Within r2SCAN meta-GGA, HfFeIr [Imma] is found to have a principal component of the electric field gradient at the iridium site of -20.6 ×10²¹ V/m², a η of the EFG at Ir of 0.03, a magnitude of CQ(Ir) of 406 MHz and a highest Ir NQR frequency of 203 MHz.
Within r2SCAN meta-GGA, La5Pt2In [I4/mcm] is found to have a principal component of the electric field gradient at the platinum site of -8.30 ×10²¹ V/m² and a η of the EFG at Pt of 0.76.